Calculated properties

Formula  Symmetry  Method  Remark  Result
Cd2H2NiO4  R-3m  r²SCAN  -  density ρ 6.32 g/cm³; E_hull (compound itself excluded from the hull) 82 meV/atom; energy of cohesion 3.64 eV atom⁻¹
GeO6RuTi  Pmn21  r²SCAN  -  largest atom-resolved magnetic moment 1.06 Bohr magnetons; volume magnetization μ0M 0.00 T; energy of the lowest non-ferromagnetic order relative to the ferromagnetic state -70 meV per magnetic atom
Au4Ni  R-3m  r²SCAN  the magnetic order is undecided  magnetic moment 0.18 μ_B/atom
Y3CuTe5  Cm  r²SCAN  -  formation energy -1.39 eV atom⁻¹
Cu5FO4  P21/m  r²SCAN  -  calculated energy band gap 0.00 eV
FeHfMnN3  Pmm2  r²SCAN  -  calculated energy band gap 0.00 eV
Co9Pd  Amm2  r²SCAN  -  cell volume per atom 11.2 Å³/atom
Al5Au3Li  Imm2  r²SCAN  -  density ρ 7.46 g/cm³; E_hull (compound itself excluded from the hull) 47 meV/atom; energy of cohesion 3.76 eV atom⁻¹; D(EF) 0.33 per eV per atom
BiTi2O5  P4/mmm  r²SCAN+U+rVV10  -  formation energy -2.52 eV atom⁻¹
Ag2CoGe2Te5  Pc  r²SCAN+rVV10  the magnetic order is undecided  largest atom-resolved magnetic moment 1.18 Bohr magnetons; volume magnetization μ0M 0.05 T; spin polarization ratio at the Fermi energy (absolute value) 50 %; energy of the lowest non-ferromagnetic order relative to the ferromagnetic state 0.0 meV per magnetic atom
MnMo3(1 1 1) surface  P4/mmm  r²SCAN  -  vacuum work function 4.32 eV
NiNb3N4  Immm  r²SCAN  -  density ρ 7.34 g/cm³; energy of cohesion 6.40 eV atom⁻¹; D(EF) 0.192 per eV per atom